Computed values

A neutral vacant N site (site 2 of 4) in ordered Sc0.5Al0.5N (space group P2/m, no. 10) (48-atom cell, μi = μi(pure element)) was studied in AM05 (remark: doubtful: it includes the strain energy of another functional's geometry), where its defect formation enthalpy ΔHf equals 3.54 eV.
Neutral antisite Zn on the Tl sublattice in LiTlZnSe2 (space group C2/m, no. 12) (30-atom cell, μi = μi(pure element)) was studied in r²SCAN+rVV10, where its defect formation enthalpy ΔHf equals 1.81 eV.
Within HSE06, a neutral vacant Ag site in Hf2ZrAgN (space group P4/mmm, no. 123) (30-atom cell, μi = μi(pure element)) (remark: doubtful: it includes the strain energy of another functional's geometry) is found to have a defect formation enthalpy ΔHf of 3.50 eV.
A neutral Nb-on-Zn antisite in NbRh2Zn (space group I4/mmm) (32-atom cell, from the pure elements) was studied in r2SCAN, where its defect formation enthalpy ΔHf equals 1.18 eV.
Within PBEsol, a neutral vacant La site (next to 2 O) in La4In2O (space group I4/mmm, no. 139) (35-atom cell, μi = μi(pure element)) is found to have a defect formation enthalpy ΔHf of 1.75 eV.
A neutral Ga-on-Cd antisite (site 1 of 3) in Cd3Ga2GeO8 (space group Cm) (28-atom cell, from the pure elements) was studied in LDA (remark: doubtful: it includes the strain energy of another functional's geometry), where its defect formation enthalpy ΔHf equals -1.80 eV.
Within r2SCAN, the neutral B self-interstitial in YB2C2 (space group P4/mbm, no. 127) (40-atom cell, μi = μi(pure element)) is found to have a defect formation enthalpy ΔHf of 2.47 eV.
Within PET-OMat-S (machine-learned potential), a neutral vacant Pd site (next to 4 Mg and 8 Pd) in MgTaPd6 (space group P4/mmm, no. 123) (32-atom cell, μi = μi(pure element)) is found to have a defect formation enthalpy ΔHf of 1.77 eV.
Within HSE06, a neutral Ar interstitial defect in Hg2Zn2OF6 (space group Fd-3m, no. 227) (44-atom cell, μi = μi(pure element)) (remark: doubtful: it includes the strain energy of another functional's geometry) is found to have a defect formation enthalpy ΔHf of 3.97 eV.
A neutral B interstitial defect in Fe8Zn (space group I4/mmm, no. 139) (27-atom cell, Zn-rich growth conditions) was studied in PBEsol, where its defect formation enthalpy ΔHf equals 0.70 eV.
Within PBEsol, neutral antisite Sn on the Ge sublattice (site 4 of 5) in Sn2Ge5Se2Te5 (space group Cm, no. 8) (42-atom cell, μi = μi(pure element)) is found to have a defect formation enthalpy ΔHf of -0.26 eV.
Neutral antisite Zr on the Hf sublattice in ordered Hf0.5Zr0.5O2 (space group I41md, no. 109) (24-atom cell, μi = μi(pure element)) was studied in r2SCAN, where its defect formation enthalpy ΔHf equals 0.10 eV.
A neutral vacant Sc site (site 2 of 2) in Sc2SbS (space group R3m, no. 160) (28-atom cell, μi = μi(pure element)) was studied in MS1 (remark: doubtful: it includes the strain energy of another functional's geometry), where its defect formation enthalpy ΔHf equals 2.17 eV.
A neutral H interstitial defect in Ga9NAs8 (space group P31m, no. 157) (36-atom cell, μi = μi(pure element)) was studied in LDA (remark: doubtful: it includes the strain energy of another functional's geometry), where its defect formation enthalpy ΔHf equals 0.24 eV.
Within AM05, a neutral vacant Bi site (site 3 of 3) in Ba5Bi3O (space group Fmmm, no. 69) (36-atom cell, μi = μi(pure element)) (remark: doubtful: it includes the strain energy of another functional's geometry) is found to have a defect formation enthalpy ΔHf of 1.62 eV.
Within r2SCAN, a neutral vacant Pd site in CsPdTe (space group C2/m, no. 12) (36-atom cell, μi = μi(pure element)) is found to have a defect formation enthalpy ΔHf of 0.53 eV.
A neutral N interstitial in Cu2RhSe4 (space group P2/m) (28-atom cell, from the pure elements) was studied in HSE06 (remark: doubtful: it includes the strain energy of another functional's geometry), where its defect formation enthalpy ΔHf equals 2.67 eV.
A neutral vacant H site in tetragonal antiperovskite Li2HOCl (40-atom cell, μi = μi(pure element)) was studied in PET-OMat-S (machine-learned potential) (remark: doubtful: it includes the strain energy of another functional's geometry), where its defect formation enthalpy ΔHf equals 2.67 eV.
Neutral antisite Pt on the Ca sublattice in CaPt2Ga2 (space group P4/nmm, no. 129) (30-atom cell, μi = μi(pure element)) was studied in r²SCAN+SOC (remark: doubtful: it includes the strain energy of another functional's geometry), where its defect formation enthalpy ΔHf equals 3.21 eV.
A neutral vacant B site in K3BP2 (space group C2/c, no. 15) (24-atom cell, μi = μi(pure element)) was studied in HSE06, where its defect formation enthalpy ΔHf equals 1.14 eV.
Within r²SCAN+D3(BJ)+SOC, neutral antisite Hf on the Zr sublattice in Hf2ZrSiC4 (space group P3m1, no. 156) (32-atom cell, μi = μi(pure element)) is found to have a defect formation enthalpy ΔHf of -0.16 eV.
A neutral vacant O site (next to 1 Cu) in Ba2CuO4 (space group I4/mmm, no. 139) (35-atom cell, μi = μi(pure element)) was studied in optPBE-vdW (remark: doubtful: it includes the strain energy of another functional's geometry), where its defect formation enthalpy ΔHf equals 0.93 eV.
A neutral vacant Ru site in BaRuIrGe2 (space group I-4m2, no. 119) (25-atom cell, μi = μi(pure element)) was studied in PBEsol, where its defect formation enthalpy ΔHf equals 0.90 eV.
A neutral In-on-Ge antisite (site 3 of 3) in Ba2InGa3Ge4 (space group P-4m2) (30-atom cell, from the pure elements) was studied in r2SCAN, where its defect formation enthalpy ΔHf equals -0.22 eV.